DFT results

Crystal & Space group & Case & Method & Remark & Result \\
\hline
FeGaPb & F$\bar{4}$3m & - & PBEsol & not the ground state & net magnetic moment 0.60 μB/atom \\
CsTlO$_{2}$ & R3m & - & SOGGA & - & volume 17.9 Å³/atom \\
SnGeO4 & Cmmm & -1.5% biaxial strain in the (001) plane & PET-OMat-S+D3(BJ) (machine-learned potential) & - & volume 10.8 Å³/atom \\
TaCr$_{2}$Mn & F$\bar{4}$3m & +2.4% biaxial strain in the (111) plane & HSE06 & without LO-TO splitting & highest zone-center phonon frequency 308 cm-1 \\